First-principles data

Formula & System & Method & Remark & Energy relative to AbbA BaaB stacking [meV per unit cell] & Interlayer separation measured between the facing planes of atoms [Å] \\
\hline
bilayer of GaSe-type GaInS2 (S-Ga-In-S from the bottom) on GaSe-type GaInS2 (S-In-Ga-S from the bottom) in AbbA AccA stacking & stacking listed bottom to top, anions in uppercase & r2SCAN+rVV10 & not checked against measurements & 75.45 & 3.835 \\